Computed values

- Si0.5Ge0.5(100)-(2×1), with one H on each dimer atom, then modified (added HCl: 3.3 per nm²), recoil ejection of Cl from the surface, kick along the outward normal to the Cl atom, which has 1 Cl-Si bond to the surface and is outermost, 1.22 nm² cell at 0 K: r²SCAN molecular dynamics (remark: not checked against measurements) est. post-escape outward K.E. of Cl$_{3}$Si (recoil energy 4.246 eV) 0.14 eV, est. post-escape outward K.E. of Cl$_{3}$Si (recoil energy 6.171 eV) 0.65 eV, est. post-escape outward K.E. of Cl$_{3}$Si (recoil energy 6.51 eV) 0.69 eV